Task: estimate the scalar-relativistic r²SCAN result for a neutral C atom interacting with a neutral Y atom in vacuum (lowest electronic state found, positive if the Y end is positive).
Answer: dipole moment at a separation of 1.5 Å 5.54 D and dipole moment at a separation of 1.6 Å 5.85 D

Q: What does PBEsol + Boltzmann transport with a constant mean free path give for L21 SnCuNi$_2$ (r2SCAN structure) (remark: the same calculation in r2SCAN missed its lab check; the lattice has imaginary phonons at 295 K in one or more functionals)?
A: The effective carrier density derived from the magnitude of the averaged Hall coefficient at 295 K is 75.8 ×10²² cm⁻³ and the Hall mobility per nanometre of carrier mean free path (T = 295 K) is 0.116 cm² V⁻¹ s⁻¹.